DFT results

β-hafnium chloronitride | r2SCAN+rVV10 | rms displacement of Hf along c at 298 K 0.073 Å | root-mean-square displacement of hafnium perpendicular to the c axis at 298 K 0.060 Å | rms displacement of N along c at 298 K 0.078 Å | root-mean-square displacement of nitrogen perpendicular to the c axis at 298 K 0.069 Å | rms displacement of Cl along c at 298 K 0.084 Å | root-mean-square displacement of chlorine perpendicular to the c axis at 298 K 0.094 Å
orthorhombic perovskite monostrontium ruthenate, Ru 3d core level, reference: ruthenium, in space group 194 | r²SCAN | EB referred to the Fermi level 280.96 eV | XPS binding energy shift 0.96 eV | initial-state component of the XPS chemical shift 1.38 eV | relaxation contribution to the binding energy shift -0.42 eV